DFT results

r2SCAN meta-GGA gives Fr2PbF4 (I4/mmm) an effective mass of electrons in the (001) plane of 0.54 m_0 and an electron effective mass along c of 1.7 m_0.
r2SCAN meta-GGA predicts that Sr2AuRhO6 (C2/m) has an effective electron mass in the b direction of 4.0 m_0, an electron effective mass in a direction tilted 4 degrees from the c axis of 6.1 m_0 and a me* (4° from a*) of 13 m_0.
r²SCAN+rVV10 gives TlInICl (No. 160) an effective mass of electrons in the (001) plane of 0.55 m_0 and an electron effective mass along c of 0.89 m_0.
r2SCAN meta-GGA gives Sr6Au2N3Cl (P-3m1) an effective mass of electrons in the (001) plane of 0.24 m_0 and an electron effective mass along c of 13 m_0.
r2SCAN meta-GGA predicts that kröhnkite-type Na2Cd(SO4)2·2H2O has an electron effective mass along c of 0.49 m_0, an effective electron mass in the b direction of 0.61 m_0 and an effective electron mass along a* of 0.68 m_0.
r²SCAN+rVV10 predicts that Ba2OSe (No. 31) has an electron effective mass along the a axis of 0.31 m_0, an effective electron mass in the b direction of 0.48 m_0 and an electron effective mass along c of 1.2 m_0.
r²SCAN+rVV10 gives BaLaCuTe3 (No. 11) an effective electron mass in the b direction of 0.31 m_0, an electron effective mass along a direction 3° from [100] of 0.40 m_0 and an electron mass 3° off the ab-plane normal of 3.3 m_0.
r²SCAN+U predicts that K8Co3O8 (No. 12) has an effective electron mass in the b direction of 16 m_0.
r²SCAN+rVV10 gives Cs4InSbCl12 (No. 123) an effective mass of electrons in the (001) plane of 1.2 m_0 and an electron effective mass along c of 2.0 m_0.
r²SCAN+U+rVV10 gives LiTiCl4 (P2/m) an electron effective mass along a direction 2° from [100] of 6.1 m_0 and an electron mass 2° off the ab-plane normal of 28 m_0.
r²SCAN+rVV10 gives CsPrTiS4 (No. 11) an effective electron mass in the b direction of 1.0 m_0, an electron effective mass in a direction tilted 11 degrees from the c axis of 4.0 m_0 and a me* (11° from a*) of 5.7 m_0.
r²SCAN+rVV10 predicts that Tl2Ac2PaS6 (C2/m) has an effective electron mass in the b direction of 2.0 m_0, an electron effective mass along a direction 9° from [100] of 2.2 m_0 and an electron mass 9° off the ab-plane normal of 6.5 m_0.